DFT results

near-surface Si migration away from the bulk at Al-terminated θ-CuAl₂(001) (1.4 Si atoms/nm², from its most stable site 2.15 to 4.3 Å deep to that on the surface) was studied in rev-vdW-DF2 (remark: not checked against measurements; a whole plane shifted sideways, so it may depend on the slab's size; metastable, as a structure with a displaced host atom lies lower; a lower route may have been missed; only for the fall into a nearer minimum, so the whole way out may be far slower; rough, as the saddle is mainly a motion of other atoms; the saddle leads to a state with a displaced host atom), where its pre-exponential factor k_0 of the rate coefficient at 300 °C equals 6.3e+12 s⁻¹.